Calculated properties

Compound & Space group & System & Theory & Remark & Substitution energy E$_{sub}$ [eV] \\
\hline
Ca2GeSiN4 & I-4 & B substituting for Si, 1 in 4 & SevenNet-0 (machine-learned potential) & - & 1.92 \\
cubic PdPt$_7$ & Fm-3m & Au incorporated on the Pt sublattice (next to 12 Pt), substituted fraction x = 1/28 & HSE06 & - & 0.39 \\
Ti12NiAl3 & P4/mmm & Cd substituting for Al (site 2 of 2), 1 in 6 & r2SCAN & - & 1.21 \\
tetragonal AuCuPdSc & I-4m2 & Ag incorporated on the Pd sublattice, substituted fraction x = 1/8 & HSE06 & - & 1.45 \\
CdHgSeTe & P3m1 & Cl substituting for Se (site 1 of 3), 1 in 9 & WC & doubtful: it includes the strain energy of another functional's geometry & 0.19 \\
Ag2CuPTe4 & I-4 & Cd substituting for Ag (site 2 of 2), 1 in 8 & MS0 & doubtful: it includes the strain energy of another functional's geometry & -0.18 \\
Sn4Ge4SSe7 & Pm & Br substituting for Se (site 5 of 5), 1 in 14 & r2SCAN+rVV10 & - & 0.55 \\
InGa5N5Sb & P3m1 & P substituting for N (site 3 of 5), 1 in 15 & PET-MAD-S 1.6 (machine-learned potential) & - & 0.81 \\